{"compound": "OsPdBi", "space_group": "F-43m", "method": "DFT-HSE06", "bulk modulus [GPa]": 156}